When the initial uptake of MoO2Cl2 after the inhibitor acetylacetone (enol) (100 Pa; a full layer wherever it stays) on TiN(111) with a full O layer on the sites of the next N layer and one third of the O terminated by H, versus amorphous HfO₂ (6.7 OH/nm²) (precursor pressure of 10 Pa) is calculated with transition-state theory on rev-vdW-DF2//r²SCAN+rVV10 (no better than guessing on published processes) (remark: this method missed its lab check on sticking probabilities; first steps on ideal surfaces, not a film's selectivity; one patch of a glass that a learned potential made; the limits are for a further step that takes 1 s or no time; this approach missed its lab check on selectivity; uptake on HfO2 is rough; uptake on oxidised TiN is rough), the lower limit of log10 of the uptake rate on oxidised TiN over that on HfO2 (250 °C) is 6.9 and the upper limit of log10 of the uptake rate on oxidised TiN over that on HfO2 (250 °C) is 9.7.